Simulation summary

One impact of a neutral 15 eV Ar atom on rearranged form of amorphous SiO2 with F (incident along the normal, aimed at a point 0.1 Å from the highest Si atom, on a line that passes 0.89 Å from F 0.8 Å above the top and 0.10 Å from Si 0.4 Å below the top, slab at 0 K, at the moment of the greatest force on the projectile) was studied in r2SCAN meta-GGA (remark: not checked against measurements; one trajectory, not a mean; a learned potential made the glass), where its potential energy change ΔE_pot from the resting slab and far-off projectile equals 4.57 eV.
Within RPBE on r²SCAN geometries, one impact of a neutral 25 eV Ar atom on bare Si(100) p(2x2) slab with tilted dimers (incident along the normal, on a line that passes 1.79 Å from Si at the top and 0.84 Å from Si 1.4 Å below the top, slab at 0 K, at the moment of the greatest force on the projectile) (remark: not checked against measurements; one trajectory, not a mean) is found to have a potential energy change ΔE_pot from the resting slab and far-off projectile of 9.32 eV.
One impact of a neutral 6.8 eV Xe atom on bare Pt(111) surface (incident at 45° from the normal, on a line that passes 0.94 Å from Pt at the top and 1.90 Å from Pt at the top, slab at 0 K, at the moment of the greatest force on the projectile) was studied in PBEsol on r²SCAN geometries (remark: not checked against measurements; one trajectory, not a mean), where its potential energy change ΔE_pot from the resting slab and far-off projectile equals 1.24 eV.
One impact of a neutral 5 eV F atom on adsorbate-free monoclinic HfO2(-111) (incident along the normal, on a line that passes 0.80 Å from O 1.2 Å below the top and 1.59 Å from Hf 1.2 Å below the top, slab at 0 K, at the moment of the greatest force on the projectile) was studied in r2SCAN meta-GGA (remark: not checked against measurements; one trajectory, not a mean), where its potential energy change ΔE_pot from the resting slab and far-off projectile equals 1.98 eV.